Calculated properties

Q: What does rSCAN give for Nb3Ru (Fm-3m) (remark: doubtful: it includes the strain energy of another functional's geometry)?
A: The energy relative to the P4/mmm structure is 12.13 meV/atom.

Task: estimate the PET-OMAD-S (machine-learned potential) result for PdAu2In (Fm-3m).
Answer: energy relative to the P4/mmm structure 73.98 meV/atom

Q: What does PBEsol+D3(BJ) give for rhombohedral MgO2Zn (R-3m, no. 166)?
A: The energy relative to the P4/mmm structure is 4.43 meV/atom.

Task: estimate the SevenNet-l3i5 (machine-learned potential) result for rhombohedral SeSr2Te (R-3m, no. 166).
Answer: energy relative to the P4/mmm structure -25.31 meV/atom

Q: What does PET-OMat-S (machine-learned potential) give for Nb3In (Cmcm)?
A: The energy relative to the P4/mmm structure is 10.53 meV/atom.

Q: What does AM05 give for tetragonal BMg3N3 (P4/mmm, no. 123) (relaxed from Pmmm)?
A: The energy relative to the P4/mmm structure is 0.00 meV/atom.

Q: What does WC give for tetragonal PtTa (P4/nmm, no. 129) (remark: doubtful: it includes the strain energy of another functional's geometry)?
A: The energy relative to the P4/mmm structure is 45.71 meV/atom.

Q: What does PET-MAD-S 1.6+D3(BJ) (machine-learned potential) give for rhombohedral CaSrTe2 (R3m, no. 160)?
A: The energy relative to the P4/mmm structure is 58.38 meV/atom.

Q: What does DFT (PBEsol) give for TaNbMo2 (F-43m)?
A: The energy relative to the P4/mmm structure is 68.16 meV/atom, the Poisson's ratio (Hill average) is 0.350, the longitudinal speed of sound in a polycrystal is 5.406 km/s, the transverse speed of sound in a polycrystal is 2.599 km/s and the elastic Debye temperature is 343.2 K.

Q: What does PBEsol+SOC give for TaIr (Pnma) (remark: doubtful: it includes the strain energy of another functional's geometry)?
A: The energy relative to the P4/mmm structure is 27.25 meV/atom.

Q: What does DFT-LDA give for rhombohedral SSeSr2 (R3m, no. 160)?
A: The energy relative to the P4/mmm structure is 78.72 meV/atom.

Q: What does RPA@r²SCAN give for cubic AlCuPt2 (Fm-3m, no. 225)?
A: The energy relative to the P4/mmm structure is 30.83 meV/atom.